Computed values

## gas-phase dissociative ionization e⁻ + Mn(allyl)2 → Mn(allyl)⁺ + allyl + 2 e⁻
B2GP-PLYP-D3(BJ)//ωB97X-D3(BJ) results
remark: not checked against measurements; a ground state's spin is unsure; spin-contaminated
thermochemical onset at 0 K: 8.91 eV

## wurtzite GaN with In on 8.33% of the cation sites, (0001) film at +3% biaxial strain, one quasi-random Ga44In4N48 cell
r2SCAN+rVV10 results
remark: not checked against measurements
piezoelectrically stiffened longitudinal sound velocity along the c axis: 7.50 km s⁻¹

## W(110), with half a layer of O in threefold hollows (2×1), reaction Hf(NMe2)4 → Hf(NMe2)3* + NMe2* (Hf(NMe2)4 = tetrakis(dimethylamido)hafnium), 1.13 nm² cell
rev-vdW-DF2//r2SCAN+rVV10 results
remark: not checked against measurements
energy change of reaction from isolated reactants to adsorbed products: -2.67 eV

## gas-phase EI fragmentation pathway IrO(OH)2 + e⁻ → [IrO(OH)]⁺ + OH + 2e⁻
ωB97M-V//ωB97X-D3(BJ) results
remark: not checked against measurements
thermochemical onset at 0 K: 12.62 eV

## amorphous In-Ga-Zn oxide (In:Ga:Zn = 2:1:1), O atom (neighbours In at 2.17 Å (which has 6 O), In at 2.18 Å (5 O), In at 2.19 Å (5 O), In at 2.24 Å (6 O)), defect-free, quenched sample 3, 1 eV broadening, energy scale calibrated to ZnO's measured peak
LAK with a full core hole on r2SCAN geometries results
remark: such values missed their lab check; a learned potential made the glass
5th peak energy in O K-XANES (of 5 peaks): 545.2 eV

## amorphous In-Ga-Zn oxide (In:Ga:Zn = 5:1:3), In atom (bonded to 5 O; 3.92 Å from the defect) at interstitial H (charge -1; as H on metal; nearest metals In at 2.0 Å, In at 2.1 Å, In at 2.3 Å, Zn at 2.8 Å and Ga at 3.4 Å)
r²SCAN results
remark: not checked against measurements; a learned potential made the glass; usually not the lowest form at this charge; without the cell's charged background, about 0.2 eV higher per unit of positive charge; with the core hole its sign may differ
initial-state ΔBE(In 1s) vs. the In mean in the defect-free film: 0.26 eV
initial-state indium 1s core-electron binding energy minus that of the same atom without the defect: 0.10 eV

## loss of iodine from SiI3N(C(CH3)(NCH3))(CH3)* to form SiI2N(C(CH3)(NCH3))(CH3)* and I* on the Si-terminated (111) facet of CoSi2
RPBE//rev-vdW-DF2 results
TS energy vs. gas-phase reactant: 1.26 eV

## zinc-blende GaAs (space group F-43m), Mo on Ga's site, charge -1, no free-carrier scattering, 1e20 defects/cm³
r2SCAN + T-matrix and Boltzmann transport results
remark: this method missed its lab check on dopants that give free carriers; the defect's scattering is probably a little low; the change in the bonds probably reaches beyond the atoms calculated
lattice thermal conductivity reduction at 300 K: 16 %
thermal resistivity increment ΔW (300 K): 4.5 m K/kW

## gaseous VOF3 in the saturated vapor over solid VOF3, structure: layered, space group: P21/c, formula units per primitive cell: 4
r2SCAN+rVV10//rev-vdW-DF2 results
remark: the same calculation in rev-vdW-DF2 missed its lab check on differences between like compounds; melting and decomposition are ignored; the volume may be wrong, to judge by measurements
vapour-phase mole fraction at the temperature where the vapour pressure reaches 1 Torr: 1

## SrSnO3 perovskite, orthorhombic Pnma, fully relaxed, pseudocubic setting with a ≤ b ≤ c
r2SCAN+rVV10 results
lattice parameter a: 4.034 Å
cell length b: 4.039 Å
cell parameter along the c axis: 4.039 Å
V/f.u.: 65.81 Å³

## cristobalite-like germanium diselenide (space group I-42d), Ru interstitial
r2SCAN+rVV10 results
remark: this charge state isn't settled
distance between Ru and its nearest neighbor Se in the +2 charge state: 2.48 Å
distance between Ru and its nearest neighbor Ge in the 0 charge state: 2.33 Å
distance between Ru and its nearest neighbor Ge in the -2 charge state: 2.35 Å
distance between Ru and its nearest neighbor Ge in the -3 charge state: 2.37 Å
distance between Ru and its nearest neighbor Ge in the -4 charge state: 2.33 Å

## Ru(0001)/a-HfO2/Ru(0001), Hf atom (bonded to 5 O at 2.09 to 2.15 Å and 2 Ru at 2.86 to 3.27 Å; 2.0 Å from the defect's centre; 2.6 Å into the amorphous HfO2 from the electrode's outer plane) at an O vacancy (2.2 Å into the amorphous HfO2 from the electrode's outer plane) in a stack
LAK ΔSCF on r2SCAN geometries results
remark: atoms' shifts narrowly missed their lab check; one small model of the interface; the stack has a lower, rebuilt form; includes a wider rearrangement of the stack; a final state screened by an electron from the metal, up to 1 eV under the poorly screened one; the shift's zero is unsure by a few tenths of an eV; the frozen core made Hf's shifts 21% too large in test molecules
Hf 4f core-level shift (CLS) referenced to the average binding energy 3 to 5.5 Å from the metal in amorphous HfO2 with the defect absent: -0.45 eV

## OSG network (SiCOH) of composition Si30C10O55H30 with a third as many CH3 groups as silicon atoms, reaction Si-O + H2O → Si-OH + H-O of one molecule with one Si-O bond, representative scissile bond of 1.6 Å, attacked Si center 4-fold coordinated by O, departing O 2-fold by Si with a bond angle of 164°
r2SCAN+rVV10 results
remark: the glass is a bond-switching model
ΔZPE of the pre-reaction complex (vs. free molecule + bare glass): 0.09 eV
ΔZPE of reaction (vs. free molecule + bare glass): 0.11 eV

## SiH2I2 adsorbed on Cl-terminated Ge(100)-(2×1) with one Cl per dimer atom, adsorbed without dissociation, 0.78/nm²
r2SCAN+rVV10 results
remark: at best metastable, as a reacted form is lower in r2SCAN+rVV10
slab deformation energy: 0.01 eV
molecular deformation energy on adsorption: 0.00 eV
adsorbate-surface interaction energy E_int at the adsorbed geometry: -0.33 eV
non-local dispersion part of the adsorption energy: -0.24 eV
adsorption-induced change in zero-point energy: 0.02 eV
largest harmonic wavenumber of the adsorbed species: 2278 1/cm

## Ru(0001) surface with a 1/4 ML p(2×2) oxygen adlayer in hcp hollow sites, surface O atom (bonded to Ru, and to 2 Si of the adsorbate; 1.0 Å above the adsorbate-free surface's top heavy atom) beside reacted trisilylamine (split into H4NSi3 (on O and Ru) and 5 × H (on Ru)), θ = 0.99 nm⁻²
RPBE ΔSCF on r2SCAN+rVV10 geometries results
remark: its lab check passed, but had no case like this; other products may be lower
O 1s core-level binding energy (CLBE, Fermi-level reference, aligned to one measured peak): 531.18 eV

## the reaction CH3OH* + F* → CH3O* + HF* on Mo(321)
r2SCAN+rVV10//rev-vdW-DF2 results
remark: not checked against measurements
ΔEr (each adsorbed species calculated separately): 0.50 eV

## Be-substituted polar orthorhombic ZrO2 with Be on 6.25% of cation sites and 3.12% of the O sites vacant to compensate it, stress-free, Zr30Be2O62 SQS supercell, one configuration
r2SCAN+rVV10 results
average Bader charge per Be atom: 1.75 e
average Bader charge per Zr atom: 2.68 e
average Bader charge per O atom: -1.36 e

## isolated neutral He–Ti atom pair, head-on impact, CM-frame energies, lowest electronic state obtained
scalar-relativistic ωB97M-V results
remark: not checked against measurements
apsis of the collision at 1000 eV: 0.2101 Å
apsis of the collision at 3000 eV: 0.1082 Å

## *CF2CCHC(CF2)OH → *CF2CCHC(CF2)O + *H on theta-CuAl2(001) (Al-terminated)
harmonic transition-state theory on RPBE//rev-vdW-DF2 results
decadic logarithm of the forward rate coefficient in s⁻¹ at 200 °C: 5.2
decadic logarithm of the forward rate coefficient in s⁻¹ at 300 °C: 6.6
decadic logarithm of the forward rate coefficient in s⁻¹ at 400 °C: 7.6
log₁₀(k_−1/s⁻¹), reverse step, per site with θ = 1 for each reacting adsorbate, T = 300 °C: -1.2
log10 of the probability of reaction per surface impingement from the gas at 300 °C: 0.0

## gas-phase dissociative ionization e⁻ + SiF3(OPh) → SiF2(OPh)⁺ + F + 2 e⁻
PBE0-D3(BJ)//ωB97X-D3(BJ) results
remark: not checked against measurements
thermochemical onset at 0 K: 14.70 eV

## amorphous In-Zn oxide (In:Zn = 2:1), O atom (bonded to 4 In; 3.50 Å from the defect) at an O vacancy (charge +2; the missing O was bonded to 4 In; nearest metals In at 2.0 Å, In at 2.1 Å, In at 2.3 Å, In at 2.6 Å and In at 3.4 Å)
LAK on r2SCAN geometries results
remark: such values missed their lab check; a learned potential made the glass
¹⁷O C_Q: 1.31 MHz

## clean Si(111)-2×2 with adatoms, band of the Si-Si stretch of SiH3 bonded to Si (mixed with the motion of the slab's own bonds; one mode per cell) at the reacting site after the step SiH4(g) → SiH3* + H* (at an adatom and the nearest rest atom (bare Si and bare Si)), 1.5 nm² per periodic cell
r2SCAN+rVV10 results
remark: the product may have lower forms
mean bond distance of the stretching bonds: 2.343 Å
longitudinal interatomic force constant (Cartesian IFC) of the bond: 8.8 eV/Å²
contrib. of named motion to band: 76 %

## alpha-quartz SiO2 (space group P3221), Re on Si's site, in its lowest form at each charge
r²SCAN results
remark: not checked against measurements
ΔV_rel (q = +1, EF = EV): 6.0 Å³
V_rel (q = +1, EF = CBM): 20.9 Å³

## La-doped wurtzite GaN with La on 8.33% of cation sites, (0001) film, -1% biaxial strain, one Ga44La4N48 SQS
r²SCAN results
remark: not checked against measurements
piezoelectrically stiffened longitudinal sound velocity along the c axis: 7.50 km s⁻¹

## the reaction Mo(PF3)6* → Mo(PF3)5* + PF3* on Si-terminated tetragonal MoSi2(112)
RPBE//rev-vdW-DF2 results
remark: this method puts whole depositions too far uphill
ΔEr (each adsorbed species calculated separately): 0.88 eV

## a-Ga-Zn-O (cation ratio Ga:Zn = 1:2), Ga atom (bonded to 4 O; 3.69 Å from the defect) at interstitial H (charge +1; as a hydroxyl; nearest metals Ga at 2.4 Å, Zn at 2.5 Å, Zn at 2.6 Å, Ga at 2.8 Å and Zn at 3.1 Å)
r²SCAN results
remark: not checked against measurements; a learned potential made the glass; without the cell's charged background, about 0.2 eV higher per unit of positive charge; with the core hole its sign may differ
initial-state ΔBE(Ga 1s) vs. the Ga mean in the defect-free film: 0.35 eV
initial-state gallium 1s core-electron binding energy minus that of the same atom without the defect: 0.16 eV

## peroxide defect (q = +2) formed by hole self-trapping in amorphous Ga-Zn oxide with Ga:Zn = 1:1, in a few-Å radius around a VBM O site, initial first shell: 3 Zn at 1.89, 1.90, 1.91 Å, εF at the CBM, w.r.t. the pristine host film
DD-PBE0 results
remark: a learned potential made the glass; not checked against measurements, and a related check on crystals missed; one site in one model
formation energy of the defect in the +2 charge state: 5.90 eV

## SiO2 film on the Si(110) substrate, Si atom (bonded to 1 H at 1.65 Å and 4 Si at 2.34 to 2.53 Å; bonded to the added H; 4.5 Å into the Si from the interface) at interstitial H (charge -1; 4.5 Å into the Si from the interface) in a stack
HSE06 results
remark: one small model of the interface
ground-state intrinsic atomic orbital charge q_IAO of Si: 0.09 e

## alpha-Al2O3 (space group R-3c), interstitial H, charge -1
PBEsol results
shortest H–Al distance around H (×2): 1.67 Å
radial force constant kr between H and each of its 2 nearest Al neighbours: 4.6 eV/Å²
shortest H–O distance around H (×6): 2.13 Å
radial force constant kr between H and each of its 6 nearest O neighbours: 4.0 eV/Å²

## a-HfO2/a-SiO2 MIM structure (TiN(001) electrodes, added O dose of 1.7 × 10¹⁴ atoms/cm²), O atom (bonded to 2 Hf at 1.91 to 1.97 Å with an angle of 135°; 4.7 Å into the amorphous HfO2 from the electrode's outer plane) in a stack
LAK ΔSCF on r2SCAN geometries results
remark: atoms' shifts narrowly missed their lab check; one small model of the interface; the oxide's binding energies are probably too high
O 1s core-electron binding energy (CEBE) from the Fermi level, with one-line calibration to experiment: 530.99 eV

## the gas-phase dissociation Zn(OMe) → Zn + OCH3
CCSD(T)//ωB97X-D3(BJ) results
remark: not checked against measurements
BDE at 0 K: 1.25 eV

## gas-phase ligand-exchange reaction SiHCl3 + SiH3N(CH3)2 → SiHCl2N(CH3)2 + SiH3Cl
transition-state theory with Eckart tunneling on ωB97M-V//ωB97X-D3(BJ) results
remark: not checked against measurements; part of the path wasn't followed, so the barrier may be higher
base-10 logarithm of the high-pressure-limit probability of reaction per collision at 100 °C: -13.6
base-10 logarithm of the high-pressure-limit probability of reaction per collision at 200 °C: -12.1
base-10 logarithm of the high-pressure-limit probability of reaction per collision at 300 °C: -11.2
base-10 logarithm of the high-pressure-limit probability of reaction per collision at 400 °C: -10.5